Simulation summary

Formula  Symmetry  Case  Theory  Remark  Result
BeHg3Se2Te2  Pmm2  -  PET-MAD-S 1.6 (machine-learned potential)  -  V/N 29 Å^3/atom
MnRhNiIn  Pmmm  -  GGA-PBEsol  -  lowest ω$_{opt}$(Γ) (< 0 if imaginary) 114.4 cm-1
C2Cl16Si6  P-1  at 1.5 GPa  HSE06+D3  doubtful  average electron effective mass 1.17 m_e
TaMoIr$_2$Co$_4$  Cmmm  -  SevenNet-l3i5 (machine-learned potential)  -  V/N 13 Å^3/atom